When TeSe2 (P-3m1) is calculated with HSE06+D3(BJ), the average volume per atom is 25.2 Å^3/atom. We ran HSE on LiZnCdGaSe4 (I-4) (under biaxial strain of +1.5% in the (110) plane) and found that its average volume per atom is 25.1 Å^3/atom. When CdClI (P2_1/m) is calculated with rev-vdW-DF2, the average volume per atom is 31.6 Å^3/atom. We ran MACE-MPA-0+D3(BJ) (machine-learned potential) on Li3NbSeTe3 (R3m) and found that its average volume per atom is 31.6 Å^3/atom. When HfNb2In (P4/mmm) is calculated with OFR2, the average volume per atom is 19.1 Å^3/atom. We ran MACE-MPA-0 (machine-learned potential) on In2Al2NAs3 (P3m1) and found that its average volume per atom is 22.9 Å^3/atom. We ran GGA-PBEsol on AlBiS (Cmc2_1) (under biaxial strain of -3% in the (001) plane) and found that its average volume per atom is 25.6 Å^3/atom. We ran PET-MAD-S 1.6 (machine-learned potential) on ordered CaHf0.5Zr0.5Sb2 (P2/m) and found that its average volume per atom is 27.9 Å^3/atom.